Computed values

The etch step (*GeH)(*Si)2Si(OH) + HF(g) + HF(g) → (*Si)2SiF(OH) + *GeH2 + HF(g) (HF breaking the Si-Ge dimer bond, with a second HF as the proton's relay) on Si0.5Ge0.5(100), with OH on each dimer's Si and H on its Ge, on alternate sides of the row (at the Si that starts bonded to O at 1.66, Si at 2.35, Si at 2.36 and Ge at 2.47 Å, whose 2.47 Å bond breaks, 1.22 nm² cell) was studied in rev-vdW-DF2//r²SCAN+rVV10 (remark: not checked against measurements; one random arrangement of the alloy), where its ΔE_ads of the co-adsorbed reactant pair (negative if favorable) equals -1.38 eV, its overall reaction energy (isolated reactants to isolated products) equals -1.33 eV, its overall reaction energy at the best site identified (reactants and products both separated) equals -1.39 eV, its E(adsorbed products) − E(separated reactants) equals -1.74 eV and its desorption energy of the gas-phase product equals 0.41 eV.

The etch step (*NH)SiF(CH3)2 + HF(g) + H2O(g) → *NH2 + H2O(g) + SiF2(CH3)2(g) (HF breaking the last Si-N back bond, with H2O as the proton's relay) on α-cristobalite SiO2(101) at a single-silanol coverage of 4.9 groups/nm² (in-plane cell area of 1.63 nm²) was studied in rev-vdW-DF2//r²SCAN+rVV10 (remark: not checked against measurements), where its ΔE_ads of the co-adsorbed reactant pair (negative if favorable) equals -1.35 eV, its overall reaction energy (isolated reactants to isolated products) equals -0.57 eV, its E(adsorbed products) − E(separated reactants) equals -1.40 eV and its ΔE for desorbing both volatile reaction products equals 0.82 eV.

Within HSE06-D3(BJ)//r²SCAN+rVV10, the etch step (*Ge)2Ge(OH)2 + H2O(g) + H2O(g) → (*Ge)Ge(OH)3 + *GeH + H2O(g) (H2O breaking the Ge-Ge back bond, with a second H2O as the proton's relay; once the site has reacted with 1 H2O) on (100) germanium with a 2×1 dimer reconstruction and every dimer atom singly H-terminated (in-plane cell area of 1.28 nm²) (remark: not checked against measurements) is found to have a ΔE_ads of the co-adsorbed reactant pair (negative if favorable) of -1.02 eV, an overall reaction energy (isolated reactants to isolated products) of 0.30 eV, an E(adsorbed products) − E(separated reactants) of 0.02 eV and a desorption energy of the gas-phase product of 0.29 eV.

The etch step (*N)2(*NH)SiH + HF(g) + H2O(g) → (*N)2(*NH)SiF + H2(g) + H2O(g) (HF replacing H, with H2O as the proton's relay) on NH2/NH-terminated β-Si3N4(0001) (6.0 NH2/nm², 6.0 NH/nm²) (in-plane cell area of 1.50 nm²) was studied in RPBE//r²SCAN+rVV10 (remark: not checked against measurements), where its ΔE_ads of the co-adsorbed reactant pair (negative if favorable) equals -0.65 eV.